Calculated properties

Compound & Space group & Case & Theory & Lowest optical phonon at the zone centre (negative if imaginary) [cm⁻¹] \\
\hline
W2CaBaO8 & I-4m2 & - & PET-OMAD-S (machine-learned potential) & -47.22 \\
Al2Ga3AsSb4 & Imm2 & - & DFT-PBEsol & 44.51 \\
BiYLi2Te4 & P2/m & - & rev-vdW-DF2 & 27.25 \\
IrRuY & Imma & +1.5% equibiaxial strain in (001) & PET-OMAD-S (machine-learned potential) & 50.26 \\